1. clean Mo(110), reaction MoO2Cl2 → MoOCl2* + O* at a full inhibitor layer of 1-hexyne (bound by BuCCH → C6H9* + ½ H2; 5.9 per nm²), less one molecule per cell,, 1.54 nm² cell, gas at 10 Pa: transition-state theory on rev-vdW-DF2//r2SCAN+rVV10 (remark: not checked against measurements; from a constrained structure, not a true saddle; other bonds change too; the top may be a constrained point on the way into the layer; with estimated vibrations) activation energy for reaction out of the adsorbed state from the Arrhenius equation at 400 °C 0.36 eV, log10 of the surface reaction rate constant relative to the adsorbed state, k in s⁻¹, T = 400 °C 9.5, decadic logarithm of the reverse reaction rate constant, k in s⁻¹, at 400 °C -9.2, base-10 logarithm of the reactive sticking coefficient, 400 °C -4.3
2. hydroxylated monoclinic ZrO₂ (1̄11) surface with a bridging OH density of 4.5 nm⁻², reaction O-H* + Ru(EtCp)2 → O-Ru(EtCp)* + EtCpH (Ru(EtCp)2 = bis(ethylcyclopentadienyl)ruthenium) at a full inhibitor layer of (dimethylamino)trimethylsilane (bound by SiMe3(NMe2) + H* → SiC3H9* + C2H7N; 3.0 per nm²), less one molecule per cell,, 1.33 nm² cell, gas at 10 Pa: transition-state theory on HSE06-D3(BJ)//r2SCAN+rVV10 (remark: not checked against measurements; with estimated vibrations) activation energy for reaction out of the adsorbed state from the Arrhenius equation at 250 °C 3.22 eV, log10 of the surface reaction rate constant relative to the adsorbed state, k in s⁻¹, T = 250 °C -18.6, decadic logarithm of the reverse reaction rate constant, k in s⁻¹, at 250 °C 7.8, base-10 logarithm of the reactive sticking coefficient, 250 °C -26.6
3. a-SiO₂ (4.1 OH/nm²), reaction [C4H9O3P]H* + Ru(EtCp)(dmpd) → [C4H9O3P]Ru(EtCp)* + Hdmpd (Ru(EtCp)(dmpd) = (2,4-dimethylpentadienyl)(ethylcyclopentadienyl)ruthenium) at a full inhibitor layer of butylphosphonic acid (bound by BuPO3H2 + OH* → PC4H10O3* + H2O; 3.4 per nm²), 1.45 nm² cell, gas at 10 Pa: transition-state theory on optB88-vdW//r2SCAN+rVV10 (remark: not checked against measurements; a higher saddle may lie on the way; an unconfirmed saddle; one patch of a glass that a learned potential made; the slab has a lower form; with estimated vibrations) activation energy for reaction out of the adsorbed state from the Arrhenius equation at 250 °C 1.51 eV, log10 of the surface reaction rate constant relative to the adsorbed state, k in s⁻¹, T = 250 °C -0.4, decadic logarithm of the reverse reaction rate constant, k in s⁻¹, at 250 °C 0.8, log10 of the one-way (forward) rate per site in s⁻¹ at 250 °C, with no reverse reaction -5.9
4. (0001) face of beta-Si₃N₄ carrying 6.0 silicon-hydrogen bonds and 6.0 NH groups per square nanometre, reaction Si-H* + RuO4 → Si-(RuO4·H)*, 1.50 nm² cell, gas at 10 Pa: transition-state theory on rev-vdW-DF2//r2SCAN+rVV10 (remark: this method missed its lab check on sticking probabilities; an electron probably moves on adsorption) activation energy for reaction out of the adsorbed state from the Arrhenius equation at 250 °C 0.24 eV, log10 of the surface reaction rate constant relative to the adsorbed state, k in s⁻¹, T = 250 °C 9.9
5. clean (100) surface of TiN, reaction MoCl5 → MoCl4* + Cl* at a full inhibitor layer of trimethoxy(phenyl)silane (bound by SiPh(OMe)3 → SiC8H11O2* + CH3O*; 1.1 per nm²), less one molecule per cell,, 1.78 nm² cell, gas at 10 Pa: transition-state theory on r2SCAN+rVV10 (remark: not checked against measurements; with estimated vibrations) activation energy for reaction out of the adsorbed state from the Arrhenius equation at 400 °C 0.92 eV, log10(A / s⁻¹) for the reaction from the adsorbed state at 400 °C 13.2, log10 of the surface reaction rate constant relative to the adsorbed state, k in s⁻¹, T = 400 °C 6.3, decadic logarithm of the reverse reaction rate constant, k in s⁻¹, at 400 °C 5.2, log10 of the one-way (forward) rate per site in s⁻¹ at 400 °C, with no reverse reaction 4.1
6. clean W(110), reaction HfCl4 → HfCl3* + Cl* at a full inhibitor layer of 3-hexyne (bound by hexyne → C6H9* + ½ H2; 3.4 per nm²), 1.48 nm² cell, gas at 10 Pa: transition-state theory on rev-vdW-DF2//r2SCAN+rVV10 (remark: not checked against measurements; the top may be a constrained point on the way into the layer; with estimated vibrations) activation energy for reaction out of the adsorbed state from the Arrhenius equation at 250 °C 1.62 eV, log10 of the surface reaction rate constant relative to the adsorbed state, k in s⁻¹, T = 250 °C -4.3, decadic logarithm of the reverse reaction rate constant, k in s⁻¹, at 250 °C 9.4, log10 of the one-way (forward) rate per site in s⁻¹ at 250 °C, with no reverse reaction -13.9
7. a-HfO₂ (6.7 OH/nm²), reaction [C6H5N]H* + Hf(NMe2)4 → [C6H5N]Hf(NMe2)3* + HNMe2 (Hf(NMe2)4 = tetrakis(dimethylamido)hafnium) at a full inhibitor layer of aniline (bound by aniline + OH* → C6H6N* + H2O; 4.2 per nm²), 1.19 nm² cell, gas at 10 Pa: transition-state theory on optB88-vdW//r2SCAN+rVV10 (remark: not checked against measurements; a higher saddle may lie on the way; an unconfirmed saddle; one patch of a glass that a learned potential made; with estimated vibrations) activation energy for reaction out of the adsorbed state from the Arrhenius equation at 250 °C 1.73 eV, log10 of the surface reaction rate constant relative to the adsorbed state, k in s⁻¹, T = 250 °C -7.6, base-10 logarithm of the reactive sticking coefficient, 250 °C -18.4
8. amorphous Al2O3 with 7.2 OH per nm², reaction [C4H7O2]* + Mo(CO)6 → [C4H7O2]Mo(CO)5* + CO at a full inhibitor layer of butanoic acid (bound by nPrCOOH + OH* → C4H7O2* + H2O; 4.5 per nm²), less one molecule per cell,, 1.11 nm² cell, gas at 10 Pa: transition-state theory on HSE06-D3(BJ)//r2SCAN+rVV10 (remark: not checked against measurements; an unconfirmed saddle; one patch of a glass that a learned potential made; the reference layer relaxed to a lower form; the slab has a lower form; with estimated vibrations) activation energy for reaction out of the adsorbed state from the Arrhenius equation at 250 °C 1.73 eV, log10 of the surface reaction rate constant relative to the adsorbed state, k in s⁻¹, T = 250 °C -5.2, decadic logarithm of the reverse reaction rate constant, k in s⁻¹, at 250 °C 8.9, base-10 logarithm of the reactive sticking coefficient, 250 °C -14.2
9. bare Si0.5Ge0.5(100), with buckled dimers (p(2×2)), reaction GeH4 → GeH3* + H*, 1.22 nm² cell, gas at 10 Pa: transition-state theory on optB88-vdW//r2SCAN+rVV10 (remark: r2SCAN+rVV10 missed its lab check on sticking probabilities; a lower path may exist; one random arrangement of the alloy) activation energy for reaction out of the adsorbed state from the Arrhenius equation at 250 °C 0.35 eV, log10 of the surface reaction rate constant relative to the adsorbed state, k in s⁻¹, T = 250 °C 9.0, decadic logarithm of the reverse reaction rate constant, k in s⁻¹, at 250 °C -1.9, log10 of the one-way (forward) rate per site in s⁻¹ at 250 °C, with no reverse reaction 1.9
10. clean Ru(0001), reaction HfCp(NMe2)3 → C11H22HfN3* + H* (by C-H scission; HfCp(NMe2)3 = (cyclopentadienyl)tris(dimethylamido)hafnium) at a full inhibitor layer of bis(dimethylamino)dimethylsilane (bound by SiMe2(NMe2)2 → SiC6H17N2* + ½ H2; 1.9 per nm²), 1.57 nm² cell, gas at 10 Pa: transition-state theory on r2SCAN+rVV10 (remark: not checked against measurements; an unconfirmed saddle; the inhibitors move aside, over an unknown barrier; with estimated vibrations) activation energy for reaction out of the adsorbed state from the Arrhenius equation at 250 °C 0.91 eV, log10(A / s⁻¹) for the reaction from the adsorbed state at 250 °C 8.4, log10 of the surface reaction rate constant relative to the adsorbed state, k in s⁻¹, T = 250 °C -0.4, decadic logarithm of the reverse reaction rate constant, k in s⁻¹, at 250 °C 5.5, base-10 logarithm of the reactive sticking coefficient, 250 °C -12.9
11. bare cubic TaN(100), distorted, reaction MoF6 → MoF5* + F*, 1.54 nm² cell, gas at 10 Pa: transition-state theory on rev-vdW-DF2//r2SCAN+rVV10 (remark: this method missed its lab check on sticking probabilities; a lower path may exist; a structure isn't fully relaxed; its electronic state is in doubt; the ideal slab's distortion is peculiar to this cell) activation energy for reaction out of the adsorbed state from the Arrhenius equation at 250 °C 0.16 eV, log10 of the surface reaction rate constant relative to the adsorbed state, k in s⁻¹, T = 250 °C 11.4, decadic logarithm of the reverse reaction rate constant, k in s⁻¹, at 250 °C -11.3, base-10 logarithm of the reactive sticking coefficient, 250 °C 0.0
12. wurtzite CoO(0001) with 5.7 bridging OH per nm² (a model of cobalt's native oxide), reaction O-H* + Hf(NEtMe)4 → O-Hf(NEtMe)3* + HNEtMe (Hf(NEtMe)4 = tetrakis(ethylmethylamido)hafnium), 1.40 nm² cell, gas at 10 Pa: transition-state theory on rev-vdW-DF2//r2SCAN+rVV10 (remark: this method missed its lab check on sticking probabilities; includes a rearrangement of the surface; this method nearly closes the oxide's gap) activation energy for reaction out of the adsorbed state from the Arrhenius equation at 250 °C 0.10 eV, log10 of the surface reaction rate constant relative to the adsorbed state, k in s⁻¹, T = 250 °C 12.6
13. bare Cu(111), reaction Hf(NEtMe)4 → C12H31HfN4* + H* (by C-H scission; Hf(NEtMe)4 = tetrakis(ethylmethylamido)hafnium) at a full inhibitor layer of 3-hexyne (bound by hexyne → C6H9* + ½ H2; 2.7 per nm²), less one molecule per cell,, 1.48 nm² cell, gas at 10 Pa: transition-state theory on r2SCAN+rVV10 (remark: not checked against measurements; the inhibitors move aside, over an unknown barrier; with estimated vibrations) activation energy for reaction out of the adsorbed state from the Arrhenius equation at 250 °C 1.06 eV, log10(A / s⁻¹) for the reaction from the adsorbed state at 250 °C 12.4, log10 of the surface reaction rate constant relative to the adsorbed state, k in s⁻¹, T = 250 °C 2.2, base-10 logarithm of the reactive sticking coefficient, 250 °C -9.0
14. amorphous Si2N2O with 1.7 NH2, 3.4 OH and 3.4 NH per nm², reaction O-H* + MoF6 → O-MoF5* + HF, 1.18 nm² cell, gas at 10 Pa: transition-state theory on r2SCAN+rVV10 (remark: this method missed its lab check on sticking probabilities; includes a surface proton's move; its edge-sharing tetrahedra may be unusually reactive; one patch of a glass that a learned potential made; the slab has a lower form) activation energy for reaction out of the adsorbed state from the Arrhenius equation at 250 °C 0.66 eV, log10(A / s⁻¹) for the reaction from the adsorbed state at 250 °C 13.1, log10 of the surface reaction rate constant relative to the adsorbed state, k in s⁻¹, T = 250 °C 6.7
15. amorphous TiO2 with 4.1 OH per nm², reaction O-H* + Ru(tmm)(CO)3 → O-Ru(CO)3(tmm·H)* (Ru(tmm)(CO)3 = tricarbonyl(trimethylenemethane)ruthenium) at a full inhibitor layer of 3-hexyne (bound by hexyne + H* → C6H11*; 2.7 per nm²), less one molecule per cell,, 1.46 nm² cell, gas at 10 Pa: transition-state theory on rev-vdW-DF2//r2SCAN+rVV10 (remark: not checked against measurements; one patch of a glass that a learned potential made; with estimated vibrations) activation energy for reaction out of the adsorbed state from the Arrhenius equation at 250 °C 1.06 eV, log10 of the surface reaction rate constant relative to the adsorbed state, k in s⁻¹, T = 250 °C 2.0, decadic logarithm of the reverse reaction rate constant, k in s⁻¹, at 250 °C 2.6, log10 of the one-way (forward) rate per site in s⁻¹ at 250 °C, with no reverse reaction -7.0
16. silicon (100) surface, 2×1 dimer reconstruction, with one hydrogen atom on each dimer atom, reaction Si-H* + SiMe3(NMe2) → Si-SiMe3* + HNMe2 (SiMe3(NMe2) = (dimethylamino)trimethylsilane), 1.18 nm² cell, gas at 10 Pa: transition-state theory on HSE06-D3(BJ)//r2SCAN+rVV10 (remark: r2SCAN+rVV10 missed its lab check on sticking probabilities) activation energy for reaction out of the adsorbed state from the Arrhenius equation at 250 °C 1.22 eV, log10 of the surface reaction rate constant relative to the adsorbed state, k in s⁻¹, T = 250 °C -0.7, decadic logarithm of the reverse reaction rate constant, k in s⁻¹, at 250 °C 0.0, base-10 logarithm of the reactive sticking coefficient, 250 °C -13.4